Calculated properties

* 2H-WSe2 (P63/mmc), Cl on Se's site next to O on Se's site, 2H polytype, at the measured lattice, charge +1, C3v symmetry: HSE06 mean O–W distance (defect O to 3 W neighbours) 2.051 Å, mean Cl–W distance (defect Cl to 3 W neighbours) 2.473 Å